DFT results

monoclinic ZrO2 [P21/c], Cl on O's site next to Mg on Zr's site, charge -2, spin 1/2, on the O site with 3 Zr at a mean 2.09 Å, about C1 symmetry, nucleus: Zr with 7 O at 2.03 to 2.28 Å, 3.98 Å from the atom with the most spin; r²SCAN on HSE06 geometries (remark: hardly checked against measurements for such a metal; much of the isotropic part may be the PAW potential's error; the isotropic part is numerically unsure by about 3 MHz; the orbital term is left out, and may be large; the isotropic part lacks core polarization; in a test radical the isotropic part was over 25% off the all-electron value); a_iso(⁹¹Zr): 5.68 MHz
HfZrO4 [Pc], C on O's site next to F on O's site, polar orthorhombic phase, Hf and Zr in alternate (001) planes, charge -2, spin 1/2, on the O site with 1 Hf and 2 Zr at a mean 2.11 Å and the O site with 2 Hf and 2 Zr at a mean 2.19 Å, about C1 symmetry, nucleus: Zr with 7 O at 2.08 to 2.22 Å, 3.31 Å from the atom with the most spin; r²SCAN on HSE06 geometries (remark: hardly checked against measurements for such a metal; much of the isotropic part may be the PAW potential's error; the isotropic part is numerically unsure by about 3 MHz; the orbital term is left out, and may be large; the isotropic part lacks core polarization; in a test radical the isotropic part was over 25% off the all-electron value); a_iso(⁹¹Zr): 25.1 MHz